1. ordered Hf0.5Zr0.5O2 (No. 7), Mg_Hf, polar orthorhombic phase, Hf and Zr in alternate (001) planes, charge -1, spin 1/2, about C1 symmetry, nucleus: Zr with 7 O at 2.01 to 2.28 Å, 2.28 Å from the atom with the most spin: hybrid DFT (HSE06) (remark: the isotropic part lacks core polarization) Zr-91 spin-dipolar hyperfine constant A_dip (A∥ = A_iso + 2A_dip) 0.22 MHz
2. baddeleyite (zirconium(IV) oxide), C_i, charge -1, spin 1/2, about C1 symmetry, nucleus: Zr with 7 O at 2.13 to 2.33 Å and 1 C at 2.19 Å, 2.19 Å from the atom with the most spin: DD-PBE0 on HSE06 geometries (remark: this charge is never the stable one; the isotropic part lacks core polarization) Zr-91 spin-dipolar hyperfine constant A_dip (A∥ = A_iso + 2A_dip) -3.43 MHz